First-principles data

Within scalar-relativistic MP2, an isolated pair of neutral Nb and Cs atoms (lowest electronic state found, relative to the separate atoms) (remark: not checked against measurements) is found to have a pair interaction energy at an interatomic distance of 0.35 Å of 8599.0 eV, a pair interaction energy at an interatomic distance of 0.4 Å of 5918.7 eV, a pair interaction energy at an interatomic distance of 0.45 Å of 4263.1 eV, a pair interaction energy at an interatomic distance of 0.5 Å of 3173.9 eV, a pair interaction energy at an interatomic distance of 0.6 Å of 1825.9 eV and a pair interaction energy at an interatomic distance of 0.7 Å of 1063.7 eV.
an isolated pair of neutral C and Zr atoms (lowest electronic state found, relative to the separate atoms) was studied in scalar-relativistic CCSD(T) (remark: not checked against measurements), where its pair interaction energy at an interatomic distance of 0.4 Å equals 981.3 eV, its pair interaction energy at an interatomic distance of 0.45 Å equals 710.2 eV, its pair interaction energy at an interatomic distance of 0.5 Å equals 527.4 eV, its pair interaction energy at an interatomic distance of 0.6 Å equals 307.2 eV, its pair interaction energy at an interatomic distance of 0.7 Å equals 183.0 eV and its pair interaction energy at an interatomic distance of 0.8 Å equals 107.8 eV.
an isolated pair of neutral Tc and Cs atoms (lowest electronic state found, relative to the separate atoms) was studied in scalar-relativistic MP2 (remark: not checked against measurements), where its pair interaction energy at an interatomic distance of 0.8 Å equals 659.1 eV, its pair interaction energy at an interatomic distance of 0.9 Å equals 420.2 eV, its pair interaction energy at an interatomic distance of 1 Å equals 274.3 eV, its pair interaction energy at an interatomic distance of 1.1 Å equals 178.9 eV, its pair interaction energy at an interatomic distance of 1.2 Å equals 118.2 eV and its pair interaction energy at an interatomic distance of 1.3 Å equals 77.85 eV.
Within scalar-relativistic MP2, a pair of neutral Ga and Sb atoms in vacuum (lowest-lying state found, measured from the free-atom dissociation limit) (remark: not checked against measurements) is found to have a pair interaction energy at an interatomic distance of 2.4 Å of -1.343 eV.
a pair of neutral Cr and Pd atoms in vacuum (lowest-lying state found, measured from the free-atom dissociation limit) was studied in scalar-relativistic Hartree-Fock (remark: not checked against measurements), where its pair interaction energy at an interatomic distance of 2 Å equals 1.604 eV and its pair interaction energy at an interatomic distance of 2.2 Å equals 0.627 eV.
a pair of neutral Ge and Hg atoms in vacuum (lowest-lying state found, measured from the free-atom dissociation limit) was studied in scalar-relativistic Hartree-Fock (remark: not checked against measurements), where its pair interaction energy at an interatomic distance of 1.4 Å equals 36.30 eV, its pair interaction energy at an interatomic distance of 1.5 Å equals 23.72 eV, its pair interaction energy at an interatomic distance of 1.6 Å equals 15.57 eV, its pair interaction energy at an interatomic distance of 1.8 Å equals 6.724 eV, its pair interaction energy at an interatomic distance of 2 Å equals 2.844 eV and its pair interaction energy at an interatomic distance of 2.2 Å equals 1.125 eV.
a pair of neutral Ru and Os atoms in vacuum (lowest-lying state found, measured from the free-atom dissociation limit) was studied in scalar-relativistic Hartree-Fock (remark: not checked against measurements), where its pair interaction energy at an interatomic distance of 0.9 Å equals 395.4 eV and its pair interaction energy at an interatomic distance of 1 Å equals 236.3 eV.
Within scalar-relativistic CCSD(T), a pair of neutral Ir and Tl atoms in vacuum (lowest-lying state found, measured from the free-atom dissociation limit) (remark: not checked against measurements; lacks spin-orbit coupling, which matters here; less sure, as one determinant describes the pair poorly) is found to have a pair interaction energy at an interatomic distance of 1.8 Å of 9.431 eV and a pair interaction energy at an interatomic distance of 2.2 Å of -0.735 eV.
Within scalar-relativistic LDA, an isolated pair of neutral Ar and In atoms (lowest electronic state found, relative to the separate atoms) (remark: not checked against measurements) is found to have a pair interaction energy at an interatomic distance of 1.2 Å of 64.37 eV, a pair interaction energy at an interatomic distance of 1.3 Å of 44.33 eV, a pair interaction energy at an interatomic distance of 1.4 Å of 30.49 eV, a pair interaction energy at an interatomic distance of 1.5 Å of 20.94 eV, a pair interaction energy at an interatomic distance of 1.6 Å of 14.37 eV and a pair interaction energy at an interatomic distance of 1.8 Å of 6.769 eV.
Within scalar-relativistic ωB97M-V, an isolated pair of neutral Sb and La atoms (lowest electronic state found, relative to the separate atoms) (remark: not checked against measurements) is found to have a pair interaction energy at an interatomic distance of 1.4 Å of 71.37 eV, a pair interaction energy at an interatomic distance of 1.5 Å of 49.75 eV, a pair interaction energy at an interatomic distance of 1.6 Å of 34.41 eV, a pair interaction energy at an interatomic distance of 1.8 Å of 15.59 eV, a pair interaction energy at an interatomic distance of 2 Å of 5.667 eV and a pair interaction energy at an interatomic distance of 2.2 Å of 0.587 eV.
an isolated pair of neutral He and Ru atoms (lowest electronic state found, relative to the separate atoms) was studied in scalar-relativistic PBE0 (remark: not checked against measurements), where its pair interaction energy at an interatomic distance of 0.3 Å equals 788.7 eV, its pair interaction energy at an interatomic distance of 0.35 Å equals 554.1 eV, its pair interaction energy at an interatomic distance of 0.4 Å equals 394.0 eV, its pair interaction energy at an interatomic distance of 0.45 Å equals 283.6 eV, its pair interaction energy at an interatomic distance of 0.5 Å equals 207.1 eV and its pair interaction energy at an interatomic distance of 0.6 Å equals 115.3 eV.
Within scalar-relativistic MP2, a pair of neutral Y and Ir atoms in vacuum (lowest-lying state found, measured from the free-atom dissociation limit) (remark: not checked against measurements; lacks spin-orbit coupling, which matters here) is found to have a pair interaction energy at an interatomic distance of 1.1 Å of 137.7 eV, a pair interaction energy at an interatomic distance of 1.2 Å of 82.44 eV, a pair interaction energy at an interatomic distance of 1.3 Å of 48.01 eV and a pair interaction energy at an interatomic distance of 1.4 Å of 26.29 eV.